{"compound": "monoclinic HfO2(001) hydroxylated to 7.6 bridging OH/nm²", "system": "reaction O-H* + O-SiH(NMe2)2* → (O)2SiH(NMe2)* + HNMe2 (later ligand exchange; following O-H* + SiH(NMe2)3 → O-SiH(NMe2)2* + HNMe2; the grafted Si is bonded to one O of the surface), simulation box cross-sectional area: 1.06 nm2", "method": "r²SCAN+rVV10", "length of the new Si-O bond in the product [Å]": 1.64}